Computed values

SrMg$_6$Cd$_2$ (P4/mmm)
functional: isotropic Eliashberg theory in r2SCAN
r2SCAN-based critical temperature within the isotropic Migdal–Eliashberg formalism: 0.0 K

Th$_3$ScPb$_3$Bi (R3m)
functional: isotropic Eliashberg theory in r2SCAN
r2SCAN-based critical temperature within the isotropic Migdal–Eliashberg formalism: 0.0 K

MoZnAl$_2$ (I4/mmm)
functional: isotropic Eliashberg theory in r2SCAN
r2SCAN-based critical temperature within the isotropic Migdal–Eliashberg formalism: 0.6 K

Heusler YAu$_2$In (Fm$\bar{3}$m)
functional: isotropic Eliashberg theory in r2SCAN
r2SCAN-based critical temperature within the isotropic Migdal–Eliashberg formalism: 1.6 K

MoAlB MAB phase
functional: isotropic Eliashberg theory in r2SCAN
r2SCAN-based critical temperature within the isotropic Migdal–Eliashberg formalism: 0.0 K

Hf$_3$Ir$_3$GeSi$_2$ (P$\bar{6}$2m)
functional: isotropic Eliashberg theory in r2SCAN
r2SCAN-based critical temperature within the isotropic Migdal–Eliashberg formalism: 2.1 K

Li3Pd2H (P-3m1)
functional: isotropic Eliashberg theory in r2SCAN
r2SCAN-based critical temperature within the isotropic Migdal–Eliashberg formalism: 0.0 K

Ti5AlC3H (P3m1)
functional: isotropic Eliashberg theory in r2SCAN
r2SCAN-based critical temperature within the isotropic Migdal–Eliashberg formalism: 0.6 K

LiSn$_3$ (Pm$\bar{3}$m)
functional: isotropic Eliashberg theory in r2SCAN
r2SCAN-based critical temperature within the isotropic Migdal–Eliashberg formalism: 8.9 K

RbNb$_4$O$_5$F (P4/mmm)
functional: isotropic Eliashberg theory in r2SCAN
r2SCAN-based critical temperature within the isotropic Migdal–Eliashberg formalism: 0.0 K

SrAl4 (I4/mmm)
functional: isotropic Eliashberg theory in r2SCAN
r2SCAN-based critical temperature within the isotropic Migdal–Eliashberg formalism: 0.0 K

TiTc (Pm-3m)
functional: isotropic Eliashberg theory in r2SCAN
r2SCAN-based critical temperature within the isotropic Migdal–Eliashberg formalism: 0.9 K

delta-HfN
functional: isotropic Eliashberg theory in r2SCAN
r2SCAN-based critical temperature within the isotropic Migdal–Eliashberg formalism: 13.1 K
measured: superconducting temperature 6.2 K

SrPtPb (Pnma)
functional: isotropic Eliashberg theory in r2SCAN
r2SCAN-based critical temperature within the isotropic Migdal–Eliashberg formalism: 0.1 K

LuYAg$_2$ (Fm$\bar{3}$m)
functional: isotropic Eliashberg theory in r2SCAN
r2SCAN-based critical temperature within the isotropic Migdal–Eliashberg formalism: 0.0 K

AgCdAl8 (R3m)
functional: isotropic Eliashberg theory in r2SCAN
r2SCAN-based critical temperature within the isotropic Migdal–Eliashberg formalism: 0.3 K

antiperovskite La3AlN (Pm-3m)
functional: isotropic Eliashberg theory in r2SCAN
r2SCAN-based critical temperature within the isotropic Migdal–Eliashberg formalism: 0.1 K

MgRhTe (F$\bar{4}$3m)
functional: isotropic Eliashberg theory in r2SCAN
r2SCAN-based critical temperature within the isotropic Migdal–Eliashberg formalism: 0.6 K

Ti$_4$Tc (Cmcm)
functional: isotropic Eliashberg theory in r2SCAN
r2SCAN-based critical temperature within the isotropic Migdal–Eliashberg formalism: 4.4 K

Ca$_2$AgAl$_3$ (R$\bar{3}$m)
functional: isotropic Eliashberg theory in r2SCAN
r2SCAN-based critical temperature within the isotropic Migdal–Eliashberg formalism: 0.3 K

Mg$_3$B$_4$ (Immm)
functional: isotropic Eliashberg theory in r2SCAN
r2SCAN-based critical temperature within the isotropic Migdal–Eliashberg formalism: 0.0 K

RhPb$_2$ (I4/mcm)
functional: isotropic Eliashberg theory in r2SCAN
r2SCAN-based critical temperature within the isotropic Migdal–Eliashberg formalism: 1.2 K
measured: superconducting temperature 2.66 K (C16)

Ac3Ir (P-3m1)
functional: isotropic Eliashberg theory in r2SCAN
r2SCAN-based critical temperature within the isotropic Migdal–Eliashberg formalism: 1.6 K

NaSrPtH$_6$ (F$\bar{4}$3m)
functional: isotropic Eliashberg theory in r2SCAN
r2SCAN-based critical temperature within the isotropic Migdal–Eliashberg formalism: 0.5 K